With hybrid DFT (HSE06), we obtain for a v(O) center in alpha-Al2O3 (R-3c) (charge -1, spin 1/2, about C1 symmetry) (remark: this charge is never the stable one) a total spin population on the Al atoms of 0.69 electrons and a total spin population on the O atoms of 0.30 electrons.
With DD-PBE0 on HSE06 geometries, we obtain for an Al(N) center in AlN (charge 0, spin 1, about C3v symmetry) a total spin population on the Al atoms of 1.48 electrons and a total spin population on the N atoms of 0.52 electrons.
With hybrid DFT (HSE06), we obtain for an Au(Si)-Al(Si) pair in Si (charge +1, spin 1/2, about Cs symmetry) a total spin population on the Al atoms of 0.01 electrons, a total spin population on the Au atoms of 0.15 electrons and a total spin population on the Si atoms of 0.84 electrons.
With DD-PBE0 on HSE06 geometries, we obtain for an Al(Hf) center in monoclinic HfO2 (P2_1/c) (charge 0, spin 1/2, about C1 symmetry) (remark: a lower, rearranged state exists) a total spin population on the Al atoms of -0.01 electrons, a total spin population on the Hf atoms of -0.02 electrons and a total spin population on the O atoms of 1.03 electrons.
With PBEsol on HSE06 geometries, we obtain for an Al(Si) center in alpha-quartz SiO2 (charge +1, spin 1, about C2 symmetry) (remark: HSE06, which gave the structure, may spread the hole too far) a total spin population on the Al atoms of -0.01 electrons, a total spin population on the O atoms of 2.04 electrons and a total spin population on the Si atoms of -0.03 electrons.
Calculations on an Al(Sn) center in tetragonal rutile SnO2 (charge +1, spin 1, about C1 symmetry) with PBEsol on HSE06 geometries (remark: not a gapped ground state in this method) yield a total spin population on the Al atoms of -0.01 electrons, a total spin population on the O atoms of 2.06 electrons and a total spin population on the Sn atoms of -0.05 electrons.
With r²SCAN on HSE06 geometries, we obtain for an Al(Ge) center in rutile GeO2 (P4_2/mnm) (charge 0, spin 1/2, about Cs symmetry) a total spin population on the Al atoms of -0.01 electrons, a total spin population on the Ge atoms of -0.04 electrons and a total spin population on the O atoms of 1.04 electrons.
With r²SCAN on HSE06 geometries, we obtain for Al on Ti's site next to a vacancy of O in rutile TiO2 (P42/mnm) (charge +2, spin 1/2, about C1 symmetry) a total spin population on the Al atoms of -0.01 electrons, a total spin population on the O atoms of 1.06 electrons and a total spin population on the Ti atoms of -0.05 electrons.
Calculations on an Al(C) center in diamond (C) (charge +1, spin 1, about C3v symmetry) with PBEsol on HSE06 geometries (remark: probably depends on the cell's size) yield a total spin population on the Al atoms of 0.09 electrons and a total spin population on the C atoms of 1.91 electrons.
With DD-PBE0 on HSE06 geometries, we obtain for an Al(Si) center in 4H-SiC (4H polytype, charge 0, spin 1/2, on the hexagonal site of Si, about C1 symmetry) (remark: the cell is far too small for this state; sensitive to the k-mesh) a total spin population on the Al atoms of 0.01 electrons, a total spin population on the C atoms of 0.95 electrons and a total spin population on the Si atoms of 0.04 electrons.